[r²SCAN] BaSrAgAu (F-43m, #216): reflectance (λ = 450 nm) = 45 %, reflectance (λ = 550 nm) = 31 %, reflectance (λ = 633 nm) = 34 %, reflectance (λ = 650 nm) = 37 %
[r²SCAN shifted to the HSE06 gap] K5O2Cl (I4/mcm, #140): long-wavelength refractive index = 1.69, ε_inf = 2.85, real refractive index (589 nm) = 1.79, optical anisotropy Δn in the long-wavelength limit = 0.077, refractive-index anisotropy at 589 nm = 0.084, direct-transition absorption onset at α = 1 × 10⁴ cm⁻¹ = 2.31 eV
[r²SCAN] BaSrInNbO6 (F-43m, #216): me* = 2.70 m₀
[r²SCAN] TmRhGe (Pnma, #62): per-atom electron population of the occupied Ge(4p) states = 2.9, centroid of the occupied Ge 4p PDOS (EF = 0) = -3.29 eV
[r²SCAN] Ti2V3Ru (R-3m, #166): magnitude of e²qQ/h at the V site = 0.817 MHz, frequency of the uppermost V NQR line = 0.169 MHz, zz component of the Ru electric-field-gradient tensor in its principal axis system = 8.90 ×10²¹ V/m², Ru-site field-gradient asymmetry parameter = 0.00, magnitude of e²qQ/h at the Ru site = 99.0 MHz, frequency of the uppermost Ru NQR line = 29.7 MHz
[r²SCAN] Ba2LaF8 (Immm): zz component of the Ba electric-field-gradient tensor in its principal axis system = -7.02 ×10²¹ V/m², Ba-site field-gradient asymmetry parameter = 0.82, magnitude of e²qQ/h at the Ba site = 40.0 MHz, frequency of the uppermost Ba NQR line = 22.1 MHz, zz component of the La electric-field-gradient tensor in its principal axis system = 11.0 ×10²¹ V/m², La-site field-gradient asymmetry parameter = 0.28
[r²SCAN] K4CdP2 (R-3m, #166): r²SCAN bandgap excluding SOC = 1.21 eV
[r²SCAN] EuCo2Si2 (I4/mmm, #139): zz component of the Eu electric-field-gradient tensor in its principal axis system = -8.60 ×10²¹ V/m², Eu-site field-gradient asymmetry parameter = 0.00, magnitude of e²qQ/h at the Eu site = 188 MHz, frequency of the uppermost Eu NQR line = 56.3 MHz, zz component of the Co electric-field-gradient tensor in its principal axis system = -3.42 ×10²¹ V/m², Co-site field-gradient asymmetry parameter = 0.00